DFT results

| formula | space group | theory | superconducting temperature by isotropic Eliashberg theory in r2SCAN [K] | measured |
|---|---|---|---|---|
| monoclinic Nb6C5 | C2/m, no. 12 | isotropic Eliashberg theory in r²SCAN | 3.4 | Nb6C5 (phase not stated): superconducting temperature = 8.3 K (ordered NbC0.83, annealed) |
| WNiB2 (tungsten nickel boride) | Amm2, no. 38 | isotropic Eliashberg theory in r²SCAN | 4.3 | - |
| Ni3Sn2 | Pnma | isotropic Eliashberg theory in r²SCAN | 0.0 | - |
| SrPd4As2 (strontium palladium arsenide) | P42/mnm, no. 136 | isotropic Eliashberg theory in r²SCAN | 0.0 | - |
| rock salt tin arsenide | Fm-3m, no. 225 | isotropic Eliashberg theory in r²SCAN | 1.6 | superconducting temperature = 3.65 K |
| V-W compound V3W5 | P4/mmm, no. 123 | isotropic Eliashberg theory in r²SCAN | 0.0 | - |
| BaTh3As4 (barium thorium arsenide) | R-3m, no. 166 | isotropic Eliashberg theory in r²SCAN | 0.0 | - |
| Zr-Nb-Rh compound ZrNbRh6 | Fm-3m, no. 225 | isotropic Eliashberg theory in r²SCAN | 0.0 | - |
| Sc2ZrN3 | Immm | isotropic Eliashberg theory in r²SCAN | 0.2 | - |
| Tm4Pd3Ge (thulium palladium germanide) | Pmm2, no. 25 | isotropic Eliashberg theory in r²SCAN | 0.5 | - |
| ZrNb2C3 (zirconium niobium carbide) | P-3m1, no. 164 | isotropic Eliashberg theory in r²SCAN | 8.6 | - |
| Sc5SbTe4 | R-3m, no. 166 | isotropic Eliashberg theory in r²SCAN | 0.0 | - |
| Ti4CO | I41md, no. 109 | isotropic Eliashberg theory in r²SCAN | 0.0 | - |
| La3Ni4Ge4 (lanthanum nickel germanide) | Immm, no. 71 | isotropic Eliashberg theory in r²SCAN | 2.4 | - |
| ScHf6N8 (scandium hafnium nitride) | Fm-3m, no. 225 | isotropic Eliashberg theory in r²SCAN | 0.6 | - |
| La2Y2Rh3 | I213 | isotropic Eliashberg theory in r²SCAN | 1.3 | - |
| Hf4N3 | I4/mmm | isotropic Eliashberg theory in r²SCAN | 5.7 | - |
| Sc6Ni2N (scandium nickel nitride) | P21/c, no. 14 | isotropic Eliashberg theory in r²SCAN | 7.4 | - |
| FeB-type hafnium monosilicide | Pnma, no. 62 | isotropic Eliashberg theory in r²SCAN | 0.0 | - |
| HoPt7Si2 (holmium platinum silicide) | I4/mmm, no. 139 | isotropic Eliashberg theory in r²SCAN | 0.0 | - |
| HfTa3Si2 (hafnium tantalum silicide) | Fmm2, no. 42 | isotropic Eliashberg theory in r²SCAN | 0.5 | - |
| ScZr2N3 | I4/mmm | isotropic Eliashberg theory in r²SCAN | 4.2 | - |
| Y-Au-Ga compound Y3Au7Ga4 | C2/m, no. 12 | isotropic Eliashberg theory in r²SCAN | 2.2 | - |
| Rh-Ir compound Rh8Ir | I4/mmm, no. 139 | isotropic Eliashberg theory in r²SCAN | 0.5 | - |